First-principles data

La2Zn5Sn (Cmcm) by r2SCAN -> average QTAIM charge of La 1.44 e, average QTAIM charge of Zn -0.35 e, average QTAIM charge of Sn -1.11 e
In3Sn (#225) by r2SCAN -> CIE L* 96, colour parameter a* 0.00, CIELAB b* 0.00, chroma (C*_ab) 1
Rb2Er2HfTe6 (C2/m) by HSE06 (remark: 4f levels left out) -> computed lowest direct bandgap 2.01 eV, computed band-gap energy (incl. SOC) 1.11 eV, computed SOC-corrected minimum direct gap 1.64 eV
HfNScZr2 (#123) by r2SCAN -> elastic tensor component C11 193 GPa, elastic tensor component C12 94.5 GPa, elastic tensor component C13 93.4 GPa, elastic tensor component C33 231 GPa, elastic tensor component C44 83.8 GPa, elastic tensor component C66 78.7 GPa
AsCrO6Ti (#163) by r²SCAN+U -> bulk/shear modulus ratio 1.74, longitudinal sound velocity 8.55 km s⁻¹, shear sound velocity 4.87 km s⁻¹, average speed of sound 5.42 km s⁻¹, θ_Debye 753 K, minimum lattice contribution to the thermal conductivity 2.2 W m⁻¹ K⁻¹
AcAsCoO6 (#5) by r²SCAN+U -> formation energy from the elements -2.06 eV per atom
Ga4Nb2Ti (#139) by r2SCAN -> interband imaginary permittivity ε″ at 0.5 eV 66, interband imaginary permittivity ε″ at 0.75 eV 46, interband imaginary permittivity ε″ at 1 eV 38, interband imaginary permittivity ε″ at 1.25 eV 32, interband imaginary permittivity ε″ at 1.5 eV 25, interband imaginary permittivity ε″ at 2 eV 23
O4SiSm2Te (#57) by r2SCAN -> electron mass parallel to the c-axis 0.55 m_0, electron m* (∥ b) 0.63 m_0, a-axis electron effective mass 7.4 m_0